Pt on Zr's site in amorphous Ru50Zr50, mean over sites by PBEsol on r²SCAN geometries (remark: not checked against measurements; a learned potential made the glass; only 1 site gave a value; sites were chosen for an easy hop of the host's atom) => impurity–vacancy binding energy with a neighboring V_Zr (positive values mean attraction) 0.05 eV